First-principles data

rev-vdW-DF2 gives COOH_ads → CO₂_ads + H_ads on silicon-terminated Mo₅Si₃(110) (remark: this method missed its lab check) an activation barrier from the adsorbed reactant of 0.88 eV.

r2SCAN-D4//PBE0-D3(BJ) gives the gas-phase reaction Zr(OiPr)4 + H2S → Zr(OiPr)3(SH) + iPrOH (remark: not checked against measurements) a reaction enthalpy at 298 K of 33.3 kJ/mol.

DD-r2SCAN predicts that As on O's site in α-quartz SiO2 in P3221 (net spin 1 μB at charge +2 and 0 μB at charge +1, in a metastable form at charge +2) (remark: the spin is unsure; a lower electronic state was found; a lower state was found; such values missed their lab check) has a vertical emission energy if radiative (electron capture at charge +2) of 6.08 eV, a vertical photoionization energy (electron release from charge +1) of 9.59 eV, a vertical emission energy if radiative (hole capture at charge +1) of 0.99 eV and a vertical photoionization energy (hole release from charge +2) of 4.50 eV.

CCSD(T)//ωB97X-D3(BJ) predicts that gaseous SiBr2I (name: dibromoiodosilyl radical) has an adiabatic ionization energy of 7.43 eV.

PBEsol on rescaled r2SCAN geometries predicts that the W-P pair (W on Cu's site and P on Cu's site) in Cu in Fm-3m (supercell of 108 sites, pair distance 3.62 Å, ideal sites 3.57 Å apart, 4 shared host neighbours) (remark: the same calculation in r2SCAN missed its lab check on indium's pairs in Cu and Ag) has a binding energy (positive if they attract) of -0.132 eV.

B3LYP-D4/C-PCM gives the transition state of the first step in aqueous-phase Si-O cleavage of the SiO₂ model compound Si(OH)₃-OSi(OH)₃ by H2O (3 further explicit waters, in pure water, associative path; at this point: Si-O forms and 2 H transfers) a Si-O distance (bond to the leaving group) of 1.681 Å, a magnitude of the imaginary frequency of 598 cm-1, a Si-O distance (forming bond) of 1.790 Å and an angle between the forming bond and the bond to the leaving group of 88 degrees.

PBE0-D3(BJ) gives the gas-phase reaction Co(thd)2 → Co(thd) + thd (thd: 2,2,6,6-tetramethyl-3,5-heptanedionato) (remark: not checked against measurements) a bond dissociation enthalpy at 298 K of 456.0 kJ/mol and a reaction entropy at 298 K and 1 bar of 230 J/(mol K).

ωB97M-V//ωB97X-D3(BJ) predicts that gaseous Ta(NEt2)3⁻ (doublet, anion of: tris(diethylamido)tantalum) (remark: more diffuse functions might bind the anion more; the ion is at best metastable) has an electronic energy of the quartet relative to the doublet of 0.33 eV.